Computed values

interstitial F at the (114)[1-10] symmetric tilt grain boundary in C11b MoSi2, most stable site, one solute atom per 0.81 nm² | r2SCAN | distance from the F solute to the nearest Si atom: 1.62 Å | QTAIM charge of the F solute: -0.98 e | V_Voronoi of the F solute: 12.5 Å3
the gas-phase reaction BH2(NH2) → BH + NH3 | ωB97M-V//PBE0-D3(BJ) (remark: not checked against measurements; the saddle lies below the separated products; the program warned about an electronic state) | enthalpy of activation at 298 K (one step): 453.1 kJ/mol | one-step activation free energy at 298 K and 1 bar: 450 kJ/mol | one-step activation free energy at 500 K and 1 bar: 447 kJ/mol | one-step activation free energy at 700 K and 1 bar: 445 kJ/mol
(Sc_Ga, V_N) defect pair at the 180° domain wall parallel to (21-30) in hexagonal wurtzite GaN, kinked IDB*, kink spacing 2½ cells, migrating by kink motion, charge state +1, defect at fractional coordinates (0.333, 0.667, 0) and (0.333, 0.667, -0.5) of the nonpolar parent cell, one defect per 87 Å² of wall | HSE06 on r2SCAN+rVV10 geometries (remark: not checked against measurements; uncorrected for its images' field, which can attract the wall) | energy of attraction between the defect and the domain wall (negative if they repel): 0.424 eV | absolute energy difference between the two domains: 0.012 eV
an isolated pair of neutral Ag and Ir atoms, lowest electronic state found, spin-unrestricted | scalar-relativistic CCSD(T) (remark: unlike r2SCAN's) | excess of α over β electrons at an interatomic distance of 0.9 Å: 0.00 | excess of α over β electrons at an interatomic distance of 1.4 Å: 0.00 | excess of α over β electrons at an interatomic distance of 1.5 Å: 0.00 | excess of α over β electrons at an interatomic distance of 1.6 Å: 0.00
amorphous 4:2:3 indium-gallium-zinc oxide, O atom (neighbours In at 2.05 Å (which has 4 O), In at 2.07 Å (6 O), In at 2.10 Å (5 O); 2.6 Å from the defect) at an O vacancy (charge 0; the missing O was bonded to 1 In, 1 Ga and 1 Zn; nearest metals Ga at 1.5 Å, Zn at 1.6 Å, In at 2.1 Å, In at 3.2 Å and In at 3.4 Å), 1 eV line broadening, absolute energy scale set by the measured peak of ZnO | r2SCAN with a full core hole (remark: such values missed their lab check; a learned potential made the glass) | oxygen K-edge photoabsorption onset (defined by σ reaching 0.25 Mb): 531.19 eV | centroid energy of the O K-edge absorption spectrum between 528 and 548 eV: 538.46 eV | O K-edge XANES peak energy (peak 1 of 4): 532.6 eV | O K-edge XAS peak position (peak 2 of 4): 536.0 eV | energy of the 3rd of 4 peaks in the O K-edge XAS spectrum: 538.0 eV | O K-edge NEXAFS peak position (4th of 4): 547.2 eV
wurtzite-type AlN with boron substituted on 16.7% of the cation sites, (0001)-oriented film at +3% biaxial strain, single Al40B8N48 special quasirandom structure | r2SCAN+rVV10 (remark: not checked against measurements) | longitudinal bulk acoustic wave velocity along the c axis, open circuit: 10.88 km/s
Cl2 adsorption complex on clean W(110), coverage 0.88 per nm², reacted: split into 2 × Cl (on W), 1 Cl-Cl bond opened | vdW-DF2 (remark: the same calculation in r2SCAN+rVV10 missed its lab check) | energy of reactive adsorption from the gas phase, negative for exothermic adsorption: -5.02 eV
Si DB backed by three O atoms near the Si0.75Ge0.25(001)/SiO2 interface, Si0.75Ge0.25 strained to Si, 3.6 Å into the amorphous SiO2 from interface 2, total charge 0, reaction: Si-H + H2O → Si-OH + H2 | r2SCAN (remark: one path at one site in one model; the products have a lower arrangement; only H's modes are counted; not checked against measurements) | zero-point energy correction to the forward activation energy, with hydrogen: -0.149 eV | zero-point correction to the forward migration or reaction barrier for ²H: -0.105 eV | ΔE_ZPE,rev (H): 0.018 eV | ΔZPE of the reverse barrier with deuterium: 0.013 eV | change in reaction energy due to zero-point energy, for hydrogen: -0.167 eV | zero-point energy correction to the reaction energy, with deuterium: -0.118 eV
amorphous InGaZnO4 (cooled at 270 K/ps), O atom (bonded to 2 In and 1 Ga; 3.85 Å from the defect) at interstitial H (charge -1; as H on metal; nearest metals Zn at 1.7 Å, In at 1.8 Å, Ga at 3.0 Å, Zn at 3.0 Å and Ga at 3.5 Å) | r2SCAN (remark: not checked against measurements; a learned potential made the glass; usually not the lowest form at this charge; without the cell's charged background, about 0.2 eV higher per unit of positive charge; with the core hole its sign may differ) | initial-state O 1s core-level shift (CLS) from the mean O binding energy in the defect-free film: -0.73 eV | ΔEB(O 1s, initial state) with respect to the same site in the defect-free cell: -0.04 eV
c-elemental silicon, molybdenum in an interstitial position, charge +1, spin 1/2, about C3v symmetry, nucleus: Mo with 10 Si at 2.43 to 2.80 Å, part of the defect and with the most spin | r2SCAN on HSE06 geometries (remark: not checked against measurements; sensitive to the k-mesh) | CQ(⁹⁵Mo): -1.09 MHz
gas-phase dissociative ionization e⁻ + AlMe2(NH3) → AlMe(NH3)⁺ + CH3 + 2 e⁻ | B2GP-PLYP-D3(BJ)//ωB97X-D3(BJ) (remark: not checked against measurements) | thermochemical onset at 0 K: 8.44 eV
gaseous Ni(CO)2(NMe3), name: dicarbonyl(trimethylamine)nickel | ωB97M-V//ωB97X-D3(BJ) (remark: more diffuse functions might bind the anion more; the ion is at best metastable) | contribution of carbon 2p atomic orbitals to the molecular orbital holding the excess electron in the relaxed anion: 58 % | contribution of oxygen 2p atomic orbitals to the molecular orbital holding the excess electron in the relaxed anion: 19 % | excess-electron MO fraction outside the free atoms' occupied AO shells (optimized anion): 18 % | rms radius of the added electron's orbital at the anion equilibrium geometry: 2.5 Å
T-phase (P42/nmc) Hf0.5Zr0.5O2 (101) film with 5 layers of metal ions and vacuum on both sides, indices based on a 3.6 × 3.6 × 5.2 Å unit cell, layered Hf/Zr ordering, 6 adsorbed H2O per face, 45 Å² surface cell | r2SCAN+rVV10 (remark: not checked against measurements; some molecules are loosely bound and turn easily; sensitive to the arrangement of H) | ⟨M–O⟩ bond length of 3-coordinated O at the higher-vacuum-level termination: 2.08 Å | average Bader charge of O bonded to 3 cations at the surface with the higher vacuum level: -1.29 e | ⟨M–O⟩ bond length of 4-coordinated O at the higher-vacuum-level termination: 2.24 Å | average Bader charge of O bonded to 4 cations at the surface with the higher vacuum level: -1.33 e | average bond distance d_avg on the higher-vacuum-level face for OH coordinated by 1 cation: 2.13 Å | mean QTAIM charge of OH bonded to 1 cation at the surface with the higher vacuum energy level: -0.69 e
peroxide O-O bond arising from self-trapping of holes (net charge +2) in the amorphous Ga2O3 network, on atoms no more than a few Å from an O site at the VB top that originally had 1.80 Å, 1.87 Å and 2.13 Å bonds to Ga | HSE06 (remark: a learned potential made the glass; not checked against measurements, and a related check on crystals missed; a single hole may be bound too weakly; one site in one model) | defect correlation energy U_eff: -1.03 eV
amorphous 1:2:1 indium-gallium-zinc oxide, Ga atom (with a share of the trapped electrons; neighbours O at 1.89, 1.94 and 1.95 Å; nearest metal In at 2.81 Å; 1.81 Å from the defect) at an O vacancy holding one H (charge -1; as H on metal; the missing O was bonded to 1 In, 2 Ga and 1 Zn; nearest metals Ga at 1.8 Å, In at 2.0 Å, In at 2.2 Å, Zn at 2.5 Å and In at 3.2 Å) | HSE06 ΔSCF on r2SCAN geometries (remark: not checked against measurements; a learned potential made the glass; the structure isn't a minimum in HSE06; metals trap two of the electrons, and in HSE06 such forms are almost never as stable as charge +1; without the cell's charged background, about 0.2 eV higher per unit of positive charge) | Ga 2p BE shift vs. mean Ga BE of the defect-free film: -0.87 eV
praseodymium-doped HfO2 in the polar Pca2_1 phase, Pr on 12.5% of cation sites with compensating V_O on 3.12% of O sites, σ = 0, single SQS configuration, Hf28Pr4O62 | r2SCAN+rVV10 (remark: the polar phase is strongly distorted) | crystallographic density: 9.911 g/cm³ | effective polar vibrational mode frequency: 274 cm^-1
the gas-phase dissociative ionization e⁻ + Ru(Me-amd)2(CO) → Ru(Me-amd)(CO) + Me-amd⁺ (rearranged) + 2 e⁻, Me-amd: N,N'-dimethylacetamidinato | ωB97M-V//ωB97X-D3(BJ) (remark: not checked against measurements) | thermochemical onset at 0 K: 11.71 eV
the gas-phase dissociative ionization e⁻ + AlH(NiPr2) → Al(NiPr2)⁺ + H + 2 e⁻ | PBE0-D3(BJ)//ωB97X-D3(BJ) (remark: not checked against measurements) | thermochemical onset at 0 K: 9.02 eV
C8H4O4²⁻ binding to [Ru(H2O)6]³⁺ in water to give [Ru(C8H5O4)(OH)(H2O)4]⁺ with release of H2O, ligand, in any protonation state: phthalate | r2SCAN-D4/SMD//B3LYP-D4 with no outer waters (remark: the same calculation in ωB97M-V/SMD missed its lab check; the method's mean absolute error on like measurements is 8.8 log units) | common logarithm of the equilibrium binding constant at 25 °C: 27.6
the reaction SiI3CH2CHCH2* → SiI2CH2CHCH2* + I* on Ni-terminated δ-Ni2Si(100) (axes b < a < c) | harmonic transition-state theory on RPBE//rev-vdW-DF2 | lg(k_fwd/s⁻¹) at 200 °C: 7.3 | lg(k_fwd/s⁻¹) at 300 °C: 8.3 | lg(k_fwd/s⁻¹) at 400 °C: 8.9 | log10 of the backward rate constant in site⁻¹ s⁻¹ at 300 °C and unit coverages: -9.2 | log10 γ at 300 °C, γ = reaction probability per gas-surface collision: -5.4
Al(CH3CH(CH3)O)(N(CH3)2)2 adsorbed on Al-terminated γ-TiAl(110) | detailed balance with unit sticking on r2SCAN+rVV10//rev-vdW-DF2 (remark: the same calculation in rev-vdW-DF2 missed its lab check on binding energies; the slab's lower magnetic state isn't used) | log10 of the rate constant for desorption in s⁻¹ at 200 °C: -13.3 | log10 of the rate constant for desorption in s⁻¹ at 300 °C: -7.2 | log10 of the rate constant for desorption in s⁻¹ at 400 °C: -3.0
scandium trialuminide (Al3Sc) in Pm-3m, No. 221, tungsten on an aluminum site at an antiphase domain boundary lying on (111), 1/2[1-10] translation across the fault plane | r2SCAN (VASP) (remark: not checked against measurements) | E_seg at the site nearest the fault plane, negative for binding: -0.049 eV | segregation energy at the lowest-energy site near the fault (negative = bound): -1.020 eV | change in the fault energy per 1% of sites (of the Al sites, estimated for a dilute random solution): -9.7 mJ/m²
cobalt monosilicide (CoSi) in P2_13, No. 198, jump of one matrix cobalt atom into an adjacent vacant cobalt site, 2.7 Å hop along (0.21, -0.29, 0.5) in fractional coordinates | r2SCAN + a wind-force scattering model (remark: this method missed its lab check; the scattering model may not suit this case; may be far off, as the crystal has few carriers; its sign is often wrong in transition metals) | wind effective charge–resistivity product K for current along the hop direction (negative if the atom is pushed with the electrons): -610 uOhm cm
NH2/NH-terminated amorphous Si3N4 (4.3 NH2/nm², 4.3 NH/nm²), WCl5 adsorbed on a full inhibitor layer of acetic acid (bound by AcOH + NH2* → C2H3O2* + NH3; 4.3 per nm²), less one molecule per cell,, 1.16 nm² of surface per supercell | HSE06-D3(BJ)//r2SCAN+rVV10 (remark: not checked against measurements; one patch of a glass that a learned potential made; the slab has a lower form) | molecular E_ads, negative for exothermic adsorption: -1.30 eV